Calculated properties

Q: What does hybrid DFT (HSE06) give for CaF2 in No. 136?
A: The calculated band gap is 8.98 eV.
Measurements on CaF2 (Fm-3m) find a band gap of 12.0 eV (298 K).

Q: What does hybrid DFT (HSE06) give for Th2AsON in P3m1?
A: The calculated band gap is 1.53 eV.

Q: What does r2SCAN+U+rVV10 give for CrSnSeO4 in No. 1?
A: The calculated band gap is 1.59 eV.

Task: estimate the DFT (r2SCAN) result for Mg3GeO5 in No. 63.
Answer: calculated band gap 3.10 eV

Q: What does DFT (r2SCAN) give for Y2AgCuO4 in No. 187?
A: The calculated band gap is 2.36 eV.

Task: estimate the r2SCAN+rVV10 result for TiSbTe4 in No. 12.
Answer: calculated band gap 0.00 eV

Q: What does r2SCAN+U give for Y3MnO6 in No. 15?
A: The calculated band gap is 2.73 eV.

Q: What does DFT (r2SCAN) give for FeGa2Sn in No. 123?
A: The calculated band gap is 0.00 eV.

Task: estimate the hybrid DFT (HSE06) result for Li5InO4 in No. 59.
Answer: calculated band gap 4.32 eV

Q: What does G0W0 with spin-orbit coupling give for Ag2HgSiS4 in No. 82?
A: The calculated band gap is 1.96 eV.

Task: estimate the r2SCANh result for NiCoO3 in No. 146.
Answer: calculated band gap 1.50 eV

Task: estimate the hybrid DFT (HSE06) result for KAl23O34 in No. 38.
Answer: calculated band gap 3.86 eV

Task: estimate the r2SCAN+U result for PtTiF4 in No. 14.
Answer: calculated band gap 0.00 eV

Q: What does hybrid DFT (HSE06) give for Cu3Ga3Al2P2Se6 in No. 217?
A: The calculated band gap is 2.04 eV.

Q: What does r2SCAN+U give for FeAl2Rh3O9 in No. 194?
A: The calculated band gap is 0.86 eV.

Task: estimate the DFT (r2SCAN) result for Tm2S3 in P63/mcm (remark: 4f levels left out).
Answer: calculated band gap 1.68 eV
When Tm2S3 (cubic) is measured, the band gap is 2.43 eV.